Computed values

Calculations on Cu in place of Ni at the Σ = 5 (310) symmetric tilt grain boundary (tilt axis [001]) in fluorite NiSi₂ (1 solute atom per 0.92 nm²) with DFT-PBEsol (remark: not checked against measurements; the fracture surfaces are metastable; the cut leaves faces that lie above the crystal's plain ones) yield a change in Griffith work of interfacial separation per solute atom (Rice-Wang, negative if embrittling), solute at the energetically preferred site on either fracture surface of -0.31 eV.